First-principles data

Compound  System  Theory  Remark  Result
CH4 adsorbed on Ge(100)-(2×1), with one H on each dimer atom  coverage 0.78 per nm², intact  r2SCAN+rVV10  -  shortest nonbonded distance from adsorbate H to surface Ge 3.39 Å; largest change in C-H bond length on adsorption 0.002 Å
YF3(010)  ligand transfer F* + SiHCl(CH3)2 → Cl* + SiHF(CH3)2, which hands Cl to a top Y atom (originally bonded to 8 F), cell area 1.66 nm²  transition-state theory on HSE06-D3(BJ)//r2SCAN+rVV10  r2SCAN+rVV10 missed its lab check on barriers  log10 of the rate of crossing the barrier in s⁻¹ (from the gas at 1 Torr, per free site, 150 °C) -2.1; log10 of the rate of crossing the barrier in s⁻¹ (from the gas at 1 Torr, per free site, 250 °C) -1.6; log10 of the rate of crossing the barrier in s⁻¹ (from the gas at 1 Torr, per free site, 350 °C) -1.3; log10 of the rate constant of crossing the barrier in s⁻¹ (from the adsorbed state, 150 °C) 2.9; log10 of the rate constant of crossing the barrier in s⁻¹ (from the adsorbed state, 250 °C) 4.7; log10 of the rate constant of crossing the barrier in s⁻¹ (from the adsorbed state, 350 °C) 5.8
Cu2O(100) with 5.6 bridging OH per nm² (a model of copper's native oxide)  reaction Ru(tmm)(CO)3 → Ru(tmm)(CO)2* + CO (Ru(tmm)(CO)3 = tricarbonyl(trimethylenemethane)ruthenium) at a full inhibitor layer of acetylacetone (enol) (bound by Hacac + OH* → C5H7O2* + H2O; 2.8 per nm²), less one molecule per cell,, 1.43 nm² cell, gas at 10 Pa  transition-state theory on HSE06-D3(BJ)//r2SCAN+rVV10  not checked against measurements; from a constrained structure, not a true saddle; with estimated vibrations  log10 of the net rate per site in s⁻¹, ignoring competing reactions (150 °C) -19.5; log10 of the net rate per site in s⁻¹, ignoring competing reactions (250 °C) -16.0; log10 of the net rate per site in s⁻¹, ignoring competing reactions (350 °C) -13.6
IrHF5···AlH2F product complex formed by gas-phase ligand exchange between IrF6 and AlH3  multiplicity = 4  ωB97X-D3(BJ)  a structure keeps a stray imaginary mode  net spin population on the first reactant's atoms 2.05